Simulation summary

crystal & case & method & remark & formation energy with E$_F$ at the electrode Fermi level, relative to O$_2$ molecules [eV] \\
\hline
oxygen interstitial in an platinum(111)/amorphous ZrO$_2$/platinum(111) stack & 3.7 Å inside the electrode from interface 1, 9.9×10¹³ per cm² & hybrid DFT (HSE06) & one site in one model; its own relaxation would lower it; run without spin; not checked against measurements & 0.89 \\